{"formula": "Al2S3", "sg": "Cmc2_1, no. 36", "measured": "Al2S3 (P61): formation enthalpy = -1.501 eV/atom (single crystal, 298 K)", "xc": "DFT (LDA)", "enthalpy of formation [eV per atom]": -1.24}
{"formula": "AuAgCuIn3", "sg": "C2/m", "xc": "vdW-DF-cx", "remark": "doubtful: it includes the strain energy of another functional's geometry", "enthalpy of formation [eV per atom]": 0.00}
{"formula": "Sc3CuAl2", "sg": "P4/mmm, no. 123", "xc": "vdW-DF3-opt2", "remark": "doubtful: it includes the strain energy of another functional's geometry", "enthalpy of formation [eV per atom]": -0.42}
{"formula": "Nb2Mn2FeAl", "sg": "Cmcm", "xc": "DFT-PBEsol", "enthalpy of formation [eV per atom]": -0.27}
{"formula": "AuAsO3", "sg": "C2/m, no. 12", "xc": "DFT-PBEsol", "enthalpy of formation [eV per atom]": -0.79}
{"formula": "WReS4", "sg": "Pmmn", "xc": "rVV10", "enthalpy of formation [eV per atom]": -0.63}
{"formula": "TiPt2S5Se", "sg": "P3m1", "xc": "r2SCAN+D3(BJ)", "enthalpy of formation [eV per atom]": -0.83}
{"formula": "Zr2TiN2", "sg": "C2/m, no. 12", "xc": "SevenNet-l3i5 (machine-learned potential)", "enthalpy of formation [eV per atom]": -1.47}
{"formula": "Ta5W4Zn", "sg": "P4/mmm", "xc": "DFT (r2SCAN)", "enthalpy of formation [eV per atom]": -0.07}
{"formula": "Sc2Zn3Si", "sg": "Fmmm, no. 69", "xc": "DFT (LDA)", "enthalpy of formation [eV per atom]": -0.53}
{"formula": "Sb3As", "sg": "R-3m", "xc": "SCAN", "enthalpy of formation [eV per atom]": 0.03}
{"formula": "Cu2GeO3", "sg": "Cc, no. 9", "xc": "MACE-MPA-0 (machine-learned potential)", "enthalpy of formation [eV per atom]": -1.02}
{"formula": "Ru11Rh3", "sg": "P3m1, no. 156", "xc": "hybrid DFT (HSE06)", "enthalpy of formation [eV per atom]": 0.01}
{"formula": "NbSn", "sg": "Cmcm, no. 63", "xc": "r2SCAN+SOC", "remark": "doubtful: it includes the strain energy of another functional's geometry", "enthalpy of formation [eV per atom]": -0.10}
{"formula": "Co11Pd3", "sg": "P3m1, no. 156", "xc": "SevenNet-l3i5 (machine-learned potential)", "enthalpy of formation [eV per atom]": 0.02}
{"formula": "Mo3Pt2N", "sg": "P4_132, no. 213", "xc": "hybrid DFT (HSE06)", "remark": "doubtful: it includes the strain energy of another functional's geometry", "enthalpy of formation [eV per atom]": -0.38}